First-principles data

The reaction O-[C5H13O2Si]* + MoO2Cl2 → O-MoOCl2(O[C5H13O2Si])* at a full inhibitor layer of trimethoxy(propyl)silane (bound by Si(nPr)(OMe)3 + H* → SiC5H13O2* + CH4O; 2.8 per nm²) on amorphous SiO2 with 4.1 OH per nm² (1.45 nm² cell, gas at 10 Pa) was studied in transition-state theory on ωB97M-V//r²SCAN+rVV10 (remark: not checked against measurements; one patch of a glass that a learned potential made; the product can fall back, so it assumes a further step that takes 1 s; the slab has a lower form; with estimated vibrations), where its log₁₀ of the net reaction rate per surface site (s⁻¹) at 250 °C, side reactions ignored equals -12.8, its log₁₀ of the net reaction rate per surface site (s⁻¹) at 400 °C, side reactions ignored equals -13.2 and its log₁₀ of the net reaction rate per surface site (s⁻¹) at 550 °C, side reactions ignored equals -13.4.
The reaction HfCp(NMe2)3 → C11H22HfN3* + H* (by C-H scission; HfCp(NMe2)3 = (cyclopentadienyl)tris(dimethylamido)hafnium) at a full inhibitor layer of 1,2,4-triazole (bound by triazole → C2H2N3* + ½ H2; 5.4 per nm²) on clean copper (111) surface (1.48 nm² surface unit cell, gas-phase pressure of 10 Pa) was studied in transition-state theory on rev-vdW-DF2//r²SCAN+rVV10 (remark: not checked against measurements; an unconfirmed saddle; assumes that the H is carried off; the inhibitors move aside, over an unknown barrier; with estimated vibrations), where its log₁₀ of the net reaction rate per surface site (s⁻¹) at 150 °C, side reactions ignored equals -4.2, its log₁₀ of the net reaction rate per surface site (s⁻¹) at 250 °C, side reactions ignored equals -3.8 and its log₁₀ of the net reaction rate per surface site (s⁻¹) at 350 °C, side reactions ignored equals -3.6.
Within transition-state theory on optB88-vdW//r²SCAN+rVV10, the reaction [S]* + SiH2(NEt2)2 → NEt2* + [S]SiH2(NEt2) (SiH2(NEt2)2 = bis(diethylamino)silane) at a full inhibitor layer of butanethiol (bound by BuSH → C4H9* + S* + ½ H2; 2.7 per nm²) on bare W(110) (1.48 nm² cell, gas at 10 Pa) (remark: not checked against measurements; from a constrained structure, not a true saddle; the final products' energy is unknown; with estimated vibrations) is found to have a log₁₀ of the net reaction rate per surface site (s⁻¹) at 150 °C, side reactions ignored of -25.8, a log₁₀ of the net reaction rate per surface site (s⁻¹) at 250 °C, side reactions ignored of -21.6 and a log₁₀ of the net reaction rate per surface site (s⁻¹) at 350 °C, side reactions ignored of -18.7.
The reaction Mo(CO)6 → Mo(CO)5* + CO at a full inhibitor layer of methanesulfonic acid (bound by MeSO3H + OH* → CH3SO3* + H2O; 3.6 per nm²), less one molecule per cell, on OH-terminated amorphous Al₂O₃ (7.2 OH nm⁻²) (1.11 nm² surface unit cell, gas-phase pressure of 10 Pa) was studied in transition-state theory on HSE06-D3(BJ)//r²SCAN+rVV10 (remark: not checked against measurements; from a constrained structure, not a true saddle; one patch of a glass that a learned potential made; the slab has a lower form; with estimated vibrations), where its log₁₀ of the net reaction rate per surface site (s⁻¹) at 150 °C, side reactions ignored equals -13.1, its log₁₀ of the net reaction rate per surface site (s⁻¹) at 250 °C, side reactions ignored equals -10.5 and its log₁₀ of the net reaction rate per surface site (s⁻¹) at 350 °C, side reactions ignored equals -8.8.
The reaction O-H* + MoO2Br2 → O-MoO2Br* + HBr on TiN(111) terminated by a full O overlayer where the next N plane would sit, with one H per three O (0.93 nm² surface unit cell, gas-phase pressure of 10 Pa) was studied in transition-state theory on rev-vdW-DF2//r²SCAN+rVV10 (remark: this method missed its lab check on sticking probabilities; a structure isn't fully relaxed; crowded by its periodic images; the adsorbed molecule is an ion; the path was followed in a higher electronic state), where its log₁₀ of the net reaction rate per surface site (s⁻¹) at 150 °C, side reactions ignored equals 0.6, its log₁₀ of the net reaction rate per surface site (s⁻¹) at 250 °C, side reactions ignored equals 0.2, its log₁₀ of the net reaction rate per surface site (s⁻¹) at 350 °C, side reactions ignored equals 0.0 and its log₁₀ of the net reaction rate per surface site (s⁻¹) at 450 °C, side reactions ignored equals -0.1.
Within transition-state theory on HSE06-D3(BJ)//r²SCAN+rVV10, the reaction Ru(tmm)(CO)3 → Ru(tmm)(CO)2* + CO (Ru(tmm)(CO)3 = tricarbonyl(trimethylenemethane)ruthenium) at a full inhibitor layer of benzotriazole (bound by benzotriazole + NH2* → C6H4N3* + NH3; 3.4 per nm²), less one molecule per cell, on amorphous Si₃N₄ film surface with NH₂ and NH site densities of 4.3 and 4.3 nm⁻², respectively (1.16 nm² surface unit cell, gas-phase pressure of 10 Pa) (remark: not checked against measurements; an unconfirmed saddle; its edge-sharing tetrahedra may be unusually reactive; one patch of a glass that a learned potential made; the slab has a lower form; with estimated vibrations) is found to have a log₁₀ of the net reaction rate per surface site (s⁻¹) at 150 °C, side reactions ignored of -15.6, a log₁₀ of the net reaction rate per surface site (s⁻¹) at 250 °C, side reactions ignored of -12.7 and a log₁₀ of the net reaction rate per surface site (s⁻¹) at 350 °C, side reactions ignored of -10.6.
The reaction O-[C5H13O2Si]* + MoO2Cl2 → O-MoO2Cl* + [C5H13O2Si]Cl at a full inhibitor layer of trimethoxy(propyl)silane (bound by Si(nPr)(OMe)3 + H* → SiC5H13O2* + CH4O; 1.6 per nm²), less one molecule per cell, on OH-terminated amorphous Ta₂O₅ (4.7 OH nm⁻²) (1.27 nm² surface unit cell, gas-phase pressure of 10 Pa) was studied in transition-state theory on r²SCAN+rVV10 (remark: not checked against measurements; an unconfirmed saddle; one patch of a glass that a learned potential made; the separated products may be too high; the slab has a lower form; with estimated vibrations), where its log₁₀ of the net reaction rate per surface site (s⁻¹) at 250 °C, side reactions ignored equals -8.3, its log₁₀ of the net reaction rate per surface site (s⁻¹) at 400 °C, side reactions ignored equals -6.6 and its log₁₀ of the net reaction rate per surface site (s⁻¹) at 550 °C, side reactions ignored equals -5.5.
Within transition-state theory on optB88-vdW//r²SCAN+rVV10, the reaction O-[C4H12NSi]* + Hf(MeCp)2Me(OMe) → O-Hf(MeCp)2(OMe)* + [C4H12NSi]Me (Hf(MeCp)2Me(OMe) = methoxo(methyl)bis(methylcyclopentadienyl)hafnium) at a full inhibitor layer of bis(dimethylamino)dimethylsilane (bound by SiMe2(NMe2)2 + H* → SiC4H12N* + C2H7N; 1.7 per nm²), less one molecule per cell, on OH-terminated amorphous HfO₂ (6.7 OH nm⁻²) (1.19 nm² surface unit cell, gas-phase pressure of 10 Pa) (remark: not checked against measurements; an unconfirmed saddle; one patch of a glass that a learned potential made; other bonds change too; with estimated vibrations) is found to have a log₁₀ of the net reaction rate per surface site (s⁻¹) at 150 °C, side reactions ignored of -26.4, a log₁₀ of the net reaction rate per surface site (s⁻¹) at 250 °C, side reactions ignored of -19.6 and a log₁₀ of the net reaction rate per surface site (s⁻¹) at 350 °C, side reactions ignored of -16.6.
The reaction [C4H7O]* + Hf(NMe2)4 → NMe2* + [C4H7O]Hf(NMe2)3* (Hf(NMe2)4 = tetrakis(dimethylamido)hafnium) at a full inhibitor layer of butanal (bound by butanal → C4H7O* + H*; 3.8 per nm²), less one molecule per cell, on clean C54-TiSi₂(001) (1.57 nm² surface unit cell, gas-phase pressure of 10 Pa) was studied in transition-state theory on optB88-vdW//r²SCAN+rVV10 (remark: not checked against measurements; an unconfirmed saddle; the product can fall back, so it assumes a further step that takes 1 s; the slab has a lower form; with estimated vibrations), where its log₁₀ of the net reaction rate per surface site (s⁻¹) at 150 °C, side reactions ignored equals -13.8, its log₁₀ of the net reaction rate per surface site (s⁻¹) at 250 °C, side reactions ignored equals -14.3 and its log₁₀ of the net reaction rate per surface site (s⁻¹) at 350 °C, side reactions ignored equals -15.0.
Within transition-state theory on HSE06-D3(BJ)//r²SCAN+rVV10, the reaction C2H5O* + H2 → EtOH + H* at a full inhibitor layer of ethanol (bound by EtOH + OH* → C2H5O* + H2O; 5.6 per nm²) on OH-covered Cu₂O(100) (5.6 bridging OH per nm²), a model for native Cu oxide (1.43 nm² surface unit cell, gas-phase pressure of 10 Pa) (remark: r2SCAN+rVV10 missed its lab check on layers' densities and losses) is found to have a log₁₀ of the net reaction rate per surface site (s⁻¹) at 150 °C, side reactions ignored of -11.3, a log₁₀ of the net reaction rate per surface site (s⁻¹) at 250 °C, side reactions ignored of -8.6, a log₁₀ of the net reaction rate per surface site (s⁻¹) at 350 °C, side reactions ignored of -6.8 and a log₁₀ of the net reaction rate per surface site (s⁻¹) at 450 °C, side reactions ignored of -5.5.
The reaction RuCp2 → C10H9Ru* + H* (by C-H scission; RuCp2 = bis(cyclopentadienyl)ruthenium) at a full inhibitor layer of 3-hexyne (bound by hexyne → C6H9* + ½ H2; 3.2 per nm²) on clean ruthenium (0001) surface (1.57 nm² surface unit cell, gas-phase pressure of 10 Pa) was studied in transition-state theory on r²SCAN+rVV10 (remark: not checked against measurements; a higher saddle may lie on the way; assumes that the H is carried off; the inhibitors move aside, over an unknown barrier; with estimated vibrations), where its log₁₀ of the net reaction rate per surface site (s⁻¹) at 150 °C, side reactions ignored equals -24.3, its log₁₀ of the net reaction rate per surface site (s⁻¹) at 250 °C, side reactions ignored equals -19.8 and its log₁₀ of the net reaction rate per surface site (s⁻¹) at 350 °C, side reactions ignored equals -16.6.
Within transition-state theory on optB88-vdW//r²SCAN+rVV10, the reaction Hf(NMe2)4 → Hf(NMe2)3* + NMe2* (Hf(NMe2)4 = tetrakis(dimethylamido)hafnium) at a full inhibitor layer of acetic acid (bound by AcOH + OH* → C2H3O2* + H2O; 4.1 per nm²) on amorphous MoO₃ surface bearing 4.1 OH groups per square nanometer, a model of the native oxide on Mo metal (1.46 nm² surface unit cell, gas-phase pressure of 10 Pa) (remark: not checked against measurements; a lower path may exist; a structure isn't fully relaxed; from a constrained structure, not a true saddle; includes a rearrangement of the surface; one patch of a glass that a learned potential made; other bonds change too; the product can fall back, so it assumes a further step that takes 1 s; the reference layer relaxed to a lower form; with estimated vibrations) is found to have a log₁₀ of the net reaction rate per surface site (s⁻¹) at 150 °C, side reactions ignored of -1.3, a log₁₀ of the net reaction rate per surface site (s⁻¹) at 250 °C, side reactions ignored of -3.5 and a log₁₀ of the net reaction rate per surface site (s⁻¹) at 350 °C, side reactions ignored of -5.5.
The reaction [C4H9O3P]H* + MoCl5 → [C4H9O3P]MoCl4* + HCl at a full inhibitor layer of butylphosphonic acid (bound by BuPO3H2 + OH* → PC4H10O3* + H2O; 3.4 per nm²) on amorphous TiO2 with 4.1 OH per nm² (1.46 nm² cell, gas at 10 Pa) was studied in transition-state theory on rev-vdW-DF2//r²SCAN+rVV10 (remark: not checked against measurements; from a constrained structure, not a true saddle; one patch of a glass that a learned potential made; the products lie above the transition state; with estimated vibrations), where its log₁₀ of the net reaction rate per surface site (s⁻¹) at 250 °C, side reactions ignored equals -1.5, its log₁₀ of the net reaction rate per surface site (s⁻¹) at 400 °C, side reactions ignored equals -1.0 and its log₁₀ of the net reaction rate per surface site (s⁻¹) at 550 °C, side reactions ignored equals -1.0.
Within transition-state theory on HSE06-D3(BJ)//r²SCAN+rVV10, the reaction O-H* + Ru(EtCp)2 → O-Ru(EtCp)* + EtCpH (Ru(EtCp)2 = bis(ethylcyclopentadienyl)ruthenium) at a full inhibitor layer of acetic acid (bound by AcOH + OH* → C2H3O2* + H2O; 3.4 per nm²) on amorphous WO3 with 4.1 OH per nm² (a model of tungsten's native oxide) (1.46 nm² cell, gas at 10 Pa) (remark: not checked against measurements; from a constrained structure, not a true saddle; its electronic state is in doubt; one patch of a glass that a learned potential made; with estimated vibrations) is found to have a log₁₀ of the net reaction rate per surface site (s⁻¹) at 150 °C, side reactions ignored of -32.9, a log₁₀ of the net reaction rate per surface site (s⁻¹) at 250 °C, side reactions ignored of -26.8 and a log₁₀ of the net reaction rate per surface site (s⁻¹) at 350 °C, side reactions ignored of -22.7.
The reaction [C5H4N]* + Ru(tmm)(CO)3 → [C5H4N]Ru(tmm)(CO)2* + CO (Ru(tmm)(CO)3 = tricarbonyl(trimethylenemethane)ruthenium) at a full inhibitor layer of pyridine (bound by pyridine → C5H4N* + ½ H2; 4.6 per nm²) on bare Mo(110) (1.54 nm² cell, gas at 10 Pa) was studied in transition-state theory on optB88-vdW//r²SCAN+rVV10 (remark: not checked against measurements; from a constrained structure, not a true saddle; the final products' energy is unknown; with estimated vibrations), where its log₁₀ of the net reaction rate per surface site (s⁻¹) at 150 °C, side reactions ignored equals -52.4, its log₁₀ of the net reaction rate per surface site (s⁻¹) at 250 °C, side reactions ignored equals -43.0 and its log₁₀ of the net reaction rate per surface site (s⁻¹) at 350 °C, side reactions ignored equals -36.5.
The reaction [C5H7O2]* + Ru(EtCp)2 → EtCp* + [C5H7O2]Ru(EtCp)* (Ru(EtCp)2 = bis(ethylcyclopentadienyl)ruthenium) at a full inhibitor layer of acetylacetone (enol) (bound by Hacac + OH* → C5H7O2* + H2O; 2.8 per nm²) on wurtzite-type CoO(0001) surface with a bridging OH coverage of 5.7 nm⁻² (model of the native oxide of Co) (1.40 nm² surface unit cell, gas-phase pressure of 10 Pa) was studied in transition-state theory on optB88-vdW//r²SCAN+rVV10 (remark: not checked against measurements; a structure isn't fully relaxed; from a constrained structure, not a true saddle; the final products' energy is unknown; this method nearly closes the oxide's gap; with estimated vibrations), where its log₁₀ of the net reaction rate per surface site (s⁻¹) at 150 °C, side reactions ignored equals -60.2, its log₁₀ of the net reaction rate per surface site (s⁻¹) at 250 °C, side reactions ignored equals -48.9 and its log₁₀ of the net reaction rate per surface site (s⁻¹) at 350 °C, side reactions ignored equals -41.2.
The reaction C3H9OSi* + H2 → C3H10OSi + H* at a full inhibitor layer of (dimethylamino)trimethylsilane (bound by SiMe3(NMe2) + H* → SiC3H9* + C2H7N; 3.0 per nm²) on hydroxylated monoclinic ZrO₂ (-111) surface with a bridging OH density of 4.5 nm⁻² (1.33 nm² surface unit cell, gas-phase pressure of 10 Pa) was studied in transition-state theory on rev-vdW-DF2//r²SCAN+rVV10 (remark: r2SCAN+rVV10 missed its lab check on layers' densities and losses; a higher saddle may lie on the way; a lower path may exist), where its log₁₀ of the net reaction rate per surface site (s⁻¹) at 150 °C, side reactions ignored equals -14.9, its log₁₀ of the net reaction rate per surface site (s⁻¹) at 250 °C, side reactions ignored equals -10.4, its log₁₀ of the net reaction rate per surface site (s⁻¹) at 350 °C, side reactions ignored equals -7.5 and its log₁₀ of the net reaction rate per surface site (s⁻¹) at 450 °C, side reactions ignored equals -5.6.